First-principles data

BaLaNbVO6 (space group Pc) by r²SCAN -> heat of formation -3.2 eV/atom